r²SCAN gives Ca5 Ir1 Sm2 [R-3m] a crystallographic density D_x of 3.71 g cm⁻³ and a N(E_F) of 1.029 per eV per atom. r²SCAN gives Lu3 Os1 [Pnma] a crystallographic density D_x of 12.07 g cm⁻³, a formation energy with respect to competing phases of -24 meV per atom, an E_coh of 5.54 eV/atom and a N(E_F) of 0.61 per eV per atom.